{"formula": "Ga4TaNb3O16", "sg": "C2", "case": "-3.6% uniaxial strain along [001]", "xc": "DFT-r2SCAN", "remark": "doubtful", "orientationally averaged effective hole mass (harmonic average) [m_e]": 1.623}